{"formula": "Ru2SnPb3", "sg": "Fmm2", "xc": "hybrid DFT (HSE06)", "formation energy [eV/atom]": 0.1}
{"formula": "Ru3Co3Ni2Al4", "sg": "P2/m", "xc": "DFT (r2SCAN)", "remark": "doubtful", "formation energy [eV/atom]": -0.3}
{"formula": "Co2Rh4Ni5", "sg": "P-1", "xc": "DFT (r2SCAN)", "remark": "doubtful", "formation energy [eV/atom]": 0.0}
{"formula": "ordered Mg0.5Hg0.25Zn0.25S", "sg": "I-42m", "xc": "OFR2", "remark": "doubtful: it includes the strain energy of another functional's geometry", "formation energy [eV/atom]": -1.0}
{"formula": "CuNiSe8Zn4", "sg": "F-43m", "xc": "TM", "remark": "doubtful: it includes the strain energy of another functional's geometry", "formation energy [eV/atom]": -0.2}
{"formula": "ordered Al0.4Ga0.6P0.4As0.6", "sg": "Cm", "xc": "PET-OMAD-S+D3(BJ) (machine-learned potential)", "formation energy [eV/atom]": -0.3}
{"formula": "Ag12In2Sn", "sg": "I4/m", "xc": "DFT (PBEsol)", "formation energy [eV/atom]": 0.0}
{"formula": "Hf4Fe2PdPtSb4", "sg": "I-4", "xc": "PET-OMat-S (machine-learned potential)", "formation energy [eV/atom]": -0.7}
{"formula": "ordered Hg0.6Zn0.4Te", "sg": "R3m", "xc": "hybrid DFT (HSE06)", "formation energy [eV/atom]": -0.4}
{"formula": "BaGaAl", "sg": "P-6m2", "xc": "PBEsol+D3(BJ)", "remark": "doubtful: it includes the strain energy of another functional's geometry", "formation energy [eV/atom]": -0.3}
{"formula": "zinc silicate-II", "xc": "SevenNet-0 (machine-learned potential)", "formation energy [eV/atom]": -2.1, "expt.": "Zn2SiO4 (R-3): formation enthalpy -391.3 kcal/mol (298 K)"}
{"formula": "AsBa2GePt6", "sg": "R-3m", "xc": "hybrid DFT (HSE06)", "remark": "doubtful: it includes the strain energy of another functional's geometry", "formation energy [eV/atom]": -0.8}
{"formula": "Ga4Pd2Sc3", "sg": "P-6", "xc": "DFT (r2SCAN)", "formation energy [eV/atom]": -0.8}
{"formula": "Ni3V", "sg": "P6_3/mmc", "xc": "r2SCAN+rVV10", "remark": "doubtful: it includes the strain energy of another functional's geometry", "formation energy [eV/atom]": -0.2}
{"formula": "FePbRh4SnZn", "sg": "I-4m2", "xc": "vdW-DF-cx", "remark": "doubtful: it includes the strain energy of another functional's geometry", "formation energy [eV/atom]": -0.2}
{"formula": "GaIn9PbSn", "sg": "Pmm2", "xc": "DFT (LDA)", "remark": "doubtful: it includes the strain energy of another functional's geometry", "formation energy [eV/atom]": 0.0}
{"formula": "Ag3AuZn", "sg": "Cm", "xc": "hybrid DFT (HSE06)", "remark": "doubtful: it includes the strain energy of another functional's geometry", "formation energy [eV/atom]": -0.1}
{"formula": "MgCdSn2O6", "sg": "R3", "xc": "hybrid DFT (HSE06)", "formation energy [eV/atom]": -1.8}
{"formula": "Pb2U", "sg": "Cmmm", "xc": "DFT (LDA)", "remark": "doubtful: it includes the strain energy of another functional's geometry", "formation energy [eV/atom]": 0.3}
{"formula": "AlCr3Mn2Se8", "sg": "R-3m", "xc": "hybrid DFT (HSE06)", "formation energy [eV/atom]": -1.0}
{"formula": "SrSb2O6", "sg": "C2/m", "xc": "vdW-DF2", "formation energy [eV/atom]": -1.7}
{"formula": "NbMoPt4", "sg": "Pmmm", "xc": "PET-OMat-S (machine-learned potential)", "formation energy [eV/atom]": -0.5}
{"formula": "Hf2N (dihafnium nitride)", "sg": "Pnnm", "xc": "DFT (r2SCAN)", "formation energy [eV/atom]": -1.4}
{"formula": "BaMoO4 (barium molybdate)", "sg": "P2_1/m", "xc": "DFT (PBEsol)", "formation energy [eV/atom]": -2.5, "expt.": "BaMoO4 (tetragonal, I41/a): formation enthalpy -1516.3 kJ/mol (298 K)"}
{"formula": "Bi2AsTe", "sg": "R-3m", "xc": "hybrid DFT (HSE06)", "remark": "doubtful: it includes the strain energy of another functional's geometry", "formation energy [eV/atom]": 0.0}
{"formula": "MoNb3Ru2", "sg": "Cmmm", "xc": "DFT (PBEsol)", "formation energy [eV/atom]": -0.2}
{"formula": "ordered HfZr0.5Ti0.5O", "sg": "C2/m", "xc": "hybrid DFT (HSE06)", "remark": "doubtful: it includes the strain energy of another functional's geometry", "formation energy [eV/atom]": -1.8}
{"formula": "Br2CsH", "sg": "I4/mcm", "xc": "DFT (PBEsol)", "formation energy [eV/atom]": -1.2}
{"formula": "BaLaZn4", "sg": "P6/mmm", "xc": "DFT (r2SCAN)", "formation energy [eV/atom]": -0.3}
{"formula": "AgTa8", "sg": "I4/mmm", "xc": "PET-OMAD-S (machine-learned potential)", "formation energy [eV/atom]": 0.1}
{"formula": "BiGa4In", "sg": "F-43m", "xc": "hybrid DFT (HSE06)", "formation energy [eV/atom]": 0.1}
{"formula": "VTe2", "sg": "R3m", "xc": "r2SCAN+D3(BJ)", "formation energy [eV/atom]": -0.4}